Simulation summary

We ran DFT-PBEsol on LaPtSbO6 [#149] (remark: without LO-TO splitting) and found that its highest-frequency Γ mode without LO–TO splitting is 661 cm⁻¹.
We ran PET-OMat-S (machine-learned potential) on Pd3Ag8 [#12] (remark: without LO-TO splitting) and found that its highest-frequency Γ mode without LO–TO splitting is 170 cm⁻¹.
When BaCo2Ga5 [#71] is calculated with PET-OMat-S (machine-learned potential) (remark: without LO-TO splitting), the highest-frequency Γ mode without LO–TO splitting is 311 cm⁻¹.
We ran DFT-PBEsol on SnGe4Se2Te3 [#160] (remark: without LO-TO splitting) and found that its highest-frequency Γ mode without LO–TO splitting is 177 cm⁻¹.
We ran MACE-MPA-0 (machine-learned potential) on Co2Pt4Ni3 [C2/m] (remark: without LO-TO splitting) and found that its highest-frequency Γ mode without LO–TO splitting is 244 cm⁻¹.
When Zr2Sn [I4/mcm] is calculated with DFT-PBEsol (remark: without LO-TO splitting), the highest-frequency Γ mode without LO–TO splitting is 258 cm⁻¹.
When CaNi4Sb2 [#136] is calculated with DFT-PBEsol (remark: without LO-TO splitting), the highest-frequency Γ mode without LO–TO splitting is 252 cm⁻¹.
When InSbSe2 [R-3m] is calculated with PET-OMAD-S (machine-learned potential) (remark: without LO-TO splitting), the highest-frequency Γ mode without LO–TO splitting is 158 cm⁻¹.
When V3CrAl2C2 [#156] is calculated with SevenNet-l3i5 (machine-learned potential) (remark: without LO-TO splitting), the highest-frequency Γ mode without LO–TO splitting is 678 cm⁻¹.
When Ni3Ge2 [#166] is calculated with SevenNet-l3i5 (machine-learned potential) (remark: without LO-TO splitting), the highest-frequency Γ mode without LO–TO splitting is 333 cm⁻¹.
We ran DFT-PBEsol on In2Ga3Sb5 [I-4m2] (remark: without LO-TO splitting) and found that its highest-frequency Γ mode without LO–TO splitting is 212 cm⁻¹.
When Ta4FeZn [#124] is calculated with DFT-PBEsol (remark: without LO-TO splitting), the highest-frequency Γ mode without LO–TO splitting is 323 cm⁻¹.